Calculated properties

compound, space group, method, remark, net spin moment [Bohr magnetons per atom]
CsIn(OH)4, C2, r²SCAN, -, 0.00
ZrTiCH, P3m1, r²SCAN, -, 0.00
Al2Ir3Sr, P6/mmm, r²SCAN, -, 0.00
KAs4O6I, P6/mmm, r2SCAN+rVV10, -, 0.00
Ga4Se3S, Pm, vdW-DF-cx, -, 0.00
ReTlO4, P21, r²SCAN, -, 0.00
CsSeO2F, P21/m, r2SCAN+rVV10, -, 0.00
TaAl3Cu2S8, R-3m, r²SCAN, -, 0.00
RhTeCl, C2/m, r2SCAN+D4, -, 0.00
AgRhCa2, Fm-3m, r²SCAN, -, 0.00
CsSrF3, Pm-3m, r²SCAN, -, 0.00
Li3N3Cl2, C2/m, r²SCAN, -, 0.00
Ge4Te2SeS, Cm, rev-vdW-DF2, -, 0.00
LaPrCl6, P-6, r2SCAN+rVV10, 4f moments left out, 0.00
SrZnInP2, R-3m, r²SCAN, -, 0.00
Tl6Tm, Fm-3m, r²SCAN, 4f moments left out, 0.00